[RPBE//rev-vdW-DF2] the reaction HCOOH* → COOH* + H* on Ir(111) precovered with 1.9 (Cp) per nm², 1.61 nm² cell (remark: the layer has a lower arrangement that the search missed): reverse barrier height, E_b,rev, from products at infinite separation on the surface = 1.08 eV
[RPBE on r2SCAN geometries] an extra Ag atom in amorphous Pd80Si20, relaxed from the largest voids, mean over sites (remark: not checked against measurements; a learned potential made the glass): E_sol (ref. bulk Ag) = 0.76 eV, E_sol at the TS of the minimum-barrier hop (vs. bulk Ag) = 1.58 eV
[r²SCAN] alpha-Al2O3 (R-3c, no. 167), nearest-neighbor C_O–F_O pair, charge -3, C1 symmetry, atom: the defect's F, with 2 Al as neighbours: highest single-atom vibrational wavenumber with all other atoms frozen = 518 cm-1, second-highest vibrational wavenumber from the single-atom partial Hessian (all other atoms frozen) = 417 cm-1, Einstein wavenumber along the softest principal axis (all other atoms fixed) = 345 cm-1
[LAK on r2SCAN geometries] bulk AlN (P63mc) in which carbon occupies 2.78% of the aluminum positions (impurity density 1.3×10²¹ cm⁻³), neutral dopants repeated periodically, r2SCAN lattice constants of the undoped host, site symmetry m (C_s), SOC neglected (remark: not checked against measurements): net magnetisation per impurity atom = 1 Bohr magnetons, spin magnetic moment at the C site = 0.47 Bohr magnetons, local magnetic moment on the neighbors of C = 0.01 Bohr magnetons
[r2SCAN on HSE06 geometries] cubic diamond (C), nearest-neighbor Mg_C–O_C pair, charge +1, spin 3/2, about Cs symmetry, nucleus: O with 2 C at 1.42 Å and 1 Mg at 1.72 Å, part of the defect, 2.09 Å from the atom with the most spin (remark: the ground state is unsure; in a test radical the isotropic part was over 25% off the all-electron value): isotropic hyperfine parameter a for ¹⁷O = -57.9 MHz, anisotropic ¹⁷O hyperfine coupling constant b (A∥ = a + 2b) = -5.15 MHz
[r2SCAN+rVV10//rev-vdW-DF2] AlH(CH3)Cl_ads → AlH(CH3)_ads + Cl_ads on aluminum-terminated Ni2Al3(10-11) (remark: the same calculation in rev-vdW-DF2 missed its lab check; an earlier saddle may be higher): activation energy from the adsorbed reactant = 0.16 eV, transition-state level on the energy profile, with the gas-phase reactant as zero = -2.28 eV
[HSE06 on r2SCAN geometries] Zn-doped 4H-SiC (P6₃mc, 1.3×10²¹ cm⁻³, 2.78% of Si sites substituted), ordered neutral h-site dopants, 4 C neighbors, undoped-host lattice (r2SCAN), site sym. 3m, w/o SOC (remark: not checked against measurements): theoretical host bandgap before doping = 3.137 eV
[HSE06] β-Si3N4 (P63/m), C on Si's site next to Hf on Si's site, in its lowest form at each charge (remark: not checked against measurements): (0/1-) defect level above the top of the valence band = 3.51 eV, d(E_T − E_V)/dp, 0/-1 level = 8 meV/GPa, linear pressure coefficient of E_CBM − ε(0/-1) = 6 meV/GPa
[DD-r2SCAN] zinc blende ZnS, S_Zn defect, spin-polarized, total moment 0 μB at charge state 0 and 1 μB at charge state -1 (remark: a lower electronic state was found; one vibration describes it poorly; such values missed their lab check): Huang–Rhys S of the final charge state 0 after a vertical transition at the geometry of charge state -1 = 52, effective phonon frequency ħΩ for charge state 0 in the 0/-1 configuration coordinate diagram = 18 meV, Huang–Rhys S of the final charge state -1 after a vertical transition at the geometry of charge state 0 = 78, effective phonon frequency ħΩ for charge state -1 in the 0/-1 configuration coordinate diagram = 16 meV, emission bandwidth at 0 K for hole capture by a center of charge -1 = 0.24 eV
[ωB97X-D3(BJ)] the gas-phase abstraction Rh(EtCp)(CO)2 + NH2 → Rh(cyclo[C(CHCH3)CHCHCHCH])(CO)2 + NH3: r(C–H) of the reacting bond in the first reactant = 1.10 Å, C–H Mayer bond order in the first reactant (reacting bond) = 0.94, Hirshfeld charge of Rh in the first reactant = 0.21 e, q(C) at the reaction center of reactant 1 (Hirshfeld) = -0.07 e
[HISS] c-Si, nearest-neighbor Bi_Si–Sb_Si pair, spin-polarized, total moment 1 μB at charge state +1 and 0 μB at charge state 0 (remark: it has rearranged away from the named sites; the pair isn't bound at some charges; from an extrapolated curve; such values missed their lab check): reorganization energy in charge state 0, from the optimized geometry of charge state +1 = 0.28 eV
[CCSD(T)//ωB97X-D3(BJ)] the gas-phase ligand exchange SiH2I2 + Ga(CH3)3 → SiHI2CH3 + GaH(CH3)2 (remark: not checked against measurements; its basis overbinds saddles with such heavy atoms, so the barrier is probably too low): activation enthalpy ΔH‡ at 298 K for the singlet pathway from isolated reactants = 78.2 kJ mol⁻¹